| Formula | Symmetry | Case | Functional | d_min(Rh–N), q = -1 [Å] | Displacement of Rh from the lattice site in charge state -1 [Å] | d_min(Rh–N), q = -2 [Å] | Displacement of Rh from the lattice site in charge state -2 [Å] |
|---|---|---|---|---|---|---|---|
| BN | F-43m | Rh on B's site | r2SCAN | 1.91 | 0.00 | 1.91 | 0.10 |